Calculated properties

B at the coincidence interface of Mo(110) with Si-terminated 3C-SiC(111), most stable site, one solute atom per 0.84 nm², matched at 6:5 surface cells, rotated by 19.5°, SiC strained by 2.3% and 0.2% by r2SCAN (remark: an idealized interface, with no sites tried inside the SiC) => shortest B-Mo distance from the solute 2.14 Å, shortest B-Si distance from the solute 2.34 Å, Bader charge of the B solute -0.96 e, Voronoi volume of the B solute 11.1 Å³
B at a Σ = 19 (116)[1-10] symmetric tilt GB in body-centred cubic Mo, most stable solute configuration, Γ = 1/0.61 atoms/nm² by r2SCAN => shortest B-Mo distance from the solute 2.28 Å, Bader charge of the B solute -1.09 e, Voronoi volume of the B solute 11.4 Å³
B in an interstitial site of the (112) symmetric tilt grain boundary about [1-10] in C11b MoSi2, most stable solute configuration, Γ = 1/0.82 atoms/nm² by r2SCAN => shortest B-Mo distance from the solute 2.17 Å, shortest B-Si distance from the solute 2.24 Å, Bader charge of the B solute -0.64 e, Voronoi volume of the B solute 11.1 Å³